γ-magnesium orthogermanate, P = 10 GPa by HLE17 => computed band gap 4.52 eV; vs lab value: Mg2GeO4 (spinel, Fd-3m): optical gap = 5.1 eV (film, spectroscopic ellipsometry)
CBrN (I4mm, no. 107) by N12 => computed band gap 5.08 eV
MoAu3Te4 (P-43m), on the lattice of MoCu3Te4 by HSE06 => computed band gap 0.00 eV
C8H6Br4 (P-1, no. 2), P = 6 GPa by HSE06+D3 => computed band gap 3.73 eV